A neutral Hf-on-Zr antisite in Hf2ZrS4Te2 (P3m1) (36-atom cell) was studied in r2SCAN+D3(BJ), where its mean outward shift of the defect site's first shell of neighbours equals -0.035 Å and its largest shift of a host atom equals 0.035 Å.

Within r2SCAN, a neutral vacant Pd site (4-fold site) in Ba2Pd3AgSb4 (P-4m2, tetragonal) (calculated in a cell of 30 atoms) is found to have a mean outward shift of the defect site's first shell of neighbours of 0.171 Å and a largest shift of a host atom of 0.195 Å.

Within r2SCAN+rVV10, a neutral vacant Se site (site 3 of 6) in TaMo3Se6Te2 (Cm, monoclinic) (calculated in a cell of 24 atoms) is found to have a mean outward shift of the defect site's first shell of neighbours of -0.154 Å and a largest shift of a host atom of 0.208 Å.

Within r2SCAN, a neutral Pb-on-Te antisite (site 1 of 2) in Pb3SSeTe (P3m1) (36-atom cell) is found to have a mean outward shift of the defect site's first shell of neighbours of 0.006 Å and a largest shift of a host atom of 0.060 Å.